Calculated properties

[HSE06 (partly with r²SCAN force constants) + T-matrix and Boltzmann transport] beta-Ga2O3 (space group C2/m, No. 12), substitutional Se impurity at the O site, three-coordinated O site next to two octahedral Ga, defect charge +2, Se relaxed away from the ideal site, carrier scattering omitted, defect concentration 1×10²⁰ cm⁻³ (remark: the same calculation in r2SCAN missed its lab check on dopants that give free carriers; the defect's scattering is probably a little low): average phonon-defect scattering rate at 1.5 THz due to force-constant changes only = 11 ns⁻¹, average phonon-defect scattering rate at 2 THz due to force-constant changes only = 47 ns⁻¹, average phonon-defect scattering rate at 3 THz due to force-constant changes only = 110 ns⁻¹, average phonon-defect scattering rate at 4 THz due to force-constant changes only = 140 ns⁻¹, average phonon-defect scattering rate at 6 THz due to force-constant changes only = 140 ns⁻¹
[r²SCAN + T-matrix and Boltzmann transport] ZnInGaO4 (space group R3m, No. 160), substitutional Sr impurity at the Ga site, modeled as ordered, q = -1 defects at 1E20/cm³, no phonon scattering by electrons or holes (remark: this method missed its lab check on dopants that give free carriers; the defect's scattering is probably a little low; the real, disordered material conducts heat much less well): average phonon-defect scattering rate at 0.5 THz due to force-constant changes only = 0.027 ns⁻¹, average phonon-defect scattering rate at 1 THz due to force-constant changes only = 0.52 ns⁻¹, average phonon-defect scattering rate at 1.5 THz due to force-constant changes only = 4.3 ns⁻¹, average phonon-defect scattering rate at 2 THz due to force-constant changes only = 110 ns⁻¹, average phonon-defect scattering rate at 3 THz due to force-constant changes only = 73 ns⁻¹, average phonon-defect scattering rate at 4 THz due to force-constant changes only = 76 ns⁻¹
[r²SCAN + T-matrix and Boltzmann transport] 4H-SiC, substitutional Re impurity at the C site, 4H polytype, C k site, charge state +3, Re relaxed off-site, free-carrier scattering neglected, defect concentration 1×10²⁰ cm⁻³ (remark: this method missed its lab check on dopants that give free carriers; the defect's scattering is probably a little low): average phonon-defect scattering rate at 2 THz due to force-constant changes only = 0.24 ns⁻¹, average phonon-defect scattering rate at 3 THz due to force-constant changes only = 1.3 ns⁻¹, average phonon-defect scattering rate at 4 THz due to force-constant changes only = 5.0 ns⁻¹, average phonon-defect scattering rate at 6 THz due to force-constant changes only = 120 ns⁻¹, average phonon-defect scattering rate at 8 THz due to force-constant changes only = 140 ns⁻¹, average phonon-defect scattering rate at 12 THz due to force-constant changes only = 190 ns⁻¹